When a Ga atom (bonded to 4 O at 1.80 to 1.86 Å) (the higher in coupling of 2 such) in amorphous indium gallium zinc oxide with an atomic ratio of In:Ga:Zn = 2:3:1 (non-defective cell, melt-quench realization 7) is calculated with HSE06 on r2SCAN geometries (remark: such values missed their lab check; a learned potential made the glass), the quadrupole coupling C_Q of ⁷¹Ga is 19.4 MHz.